According to HISS, Ti2MoC [C2/m] has a theoretical band gap of 0.00 eV.

According to HSE06+BSE, PNO2F6 [C2/m] (at 3 GPa) has an electron–hole binding energy of the lowest direct excitonic state of 3.140 eV, a lowest bright exciton energy of 3.965 eV and a RI at 589 nm (incl. excitons) of 1.508.

At the N12 level, MoCu [Pmma] shows an atomic volume of 13.6 A^3/atom.

At the evGW0@r2SCAN level, TlInTe2 [I-4m2] (on the lattice of CsInTe2) shows a theoretical lowest direct bandgap of 1.309 eV.